crystal & theory & remark & result \\
\hline
SrAu$_{2}$O$_{4}$ (100) (I4$_{1}$/a) grown on ScAlN$_{2}$ (100) (Pmc2$_{1}$) [wurtzite (11-20)] & r2SCAN+rVV10 with HSE06 band edges & - & VBM of SrAu$_{2}$O$_{4}$ relative to ScAlN$_{2}$ -1.10 eV; CBM of SrAu$_{2}$O$_{4}$ relative to ScAlN$_{2}$ -2.18 eV \\
Bi in Ni at 600 K & DFT-r2SCAN & - & GB segregation free energy -1.13 eV; ΔE$_{seg}$ (deepest site) -1.53 eV; solute-induced volume change ΔV per solute atom 12.6 Å3 \\
NdZn (100) (Pm$\bar{3}$m)/MgO (100) (Fm$\bar{3}$m) stack & r2SCAN+rVV10 & this method failed a lab check: work of separation & work of separation per unit area 0.746 J m-2 \\
ZrO$_{2}$ (111) (Fm$\bar{3}$m) grown on ZnO (10$\bar{1}$0) (P6$_{3}$mc) & r2SCAN+rVV10 with HSE06 band edges & - & VBM of ZrO$_{2}$ relative to ZnO -0.469 eV; CBM of ZrO$_{2}$ relative to ZnO 2.00 eV \\
LiZn (111) (Fd$\bar{3}$m)/ZrO$_{2}$ (101) (P4$_{2}$/nmc) stack & r2SCAN+rVV10 & this method failed a lab check: work of separation & work of separation per unit area 0.839 J m-2 \\
CsH (110) (Fm$\bar{3}$m) grown on RbO (011) (Immm) & r2SCAN+rVV10 with HSE06 band edges & - & VBM of CsH relative to RbO -0.258 eV; CBM of CsH relative to RbO -0.535 eV \\
P42/mnm MgF2(101) on Pnma GeS(100) & r2SCAN+rVV10 & - & work of separation per unit area 0.283 J m-2; smallest cross-interface atomic separation 2.89 Å; interface dipole potential step ΔV 0.0848 eV \\
InGaO$_{3}$ (0001) (P6$_{3}$/mmc) grown on GeS (100) (Pnma) & r2SCAN+rVV10 with HSE06 band edges & - & VBM of InGaO$_{3}$ relative to GeS -3.35 eV; CBM of InGaO$_{3}$ relative to GeS -1.74 eV \\